Computed values

Formula	Symmetry	Case	Functional	Remark	Result
rutile SnO2	P42/mnm, #136	Sc_Sn center, charge 0, spin 1/2, about Cs symmetry	DD-PBE0 on HSE06 geometries	-	total net spin on oxygen atoms 1.02 electrons; total net spin on scandium atoms -0.01 electrons; total net spin on tin atoms -0.01 electrons
cubic Y2O3	Ia-3	Sb on Y's site, charge -3, spin 1/2, on the Y site with 6 O at a mean 2.28 Å, about C2 symmetry	DD-PBE0 on HSE06 geometries	this charge is never the stable one	total net spin on oxygen atoms 0.37 electrons; total net spin on antimony atoms 0.51 electrons; total net spin on yttrium atoms 0.12 electrons
monoclinic ZrO2	P21/c	Rh on Zr's site, charge -2, spin 1/2, about C1 symmetry	DD-PBE0 on HSE06 geometries	this charge is never the stable one	total net spin on oxygen atoms 0.17 electrons; total net spin on rhodium atoms 0.81 electrons; total net spin on zirconium atoms 0.02 electrons
rutile TiO2	P42/mnm, #136	W_Ti center, charge 0, spin 1, about Cs symmetry	r2SCAN on HSE06 geometries	-	total net spin on oxygen atoms 0.16 electrons; total net spin on titanium atoms 1.28 electrons; total net spin on tungsten atoms 0.56 electrons
alpha-quartz SiO2	P3221	Tc on Si's site, charge +1, spin 1, about C2 symmetry	DD-PBE0 on HSE06 geometries	-	total net spin on oxygen atoms 0.54 electrons; total net spin on silicon atoms 0.02 electrons; total net spin on technetium atoms 1.43 electrons
antiferrodistortive SrTiO3	-	Re_Ti center, charge +2, spin 1/2, about C1 symmetry	r2SCAN on HSE06 geometries	some of the distortion may be the host's own	total net spin on oxygen atoms 0.29 electrons; total net spin on rhenium atoms 0.60 electrons; total net spin on strontium atoms 0.01 electrons; total net spin on titanium atoms 0.11 electrons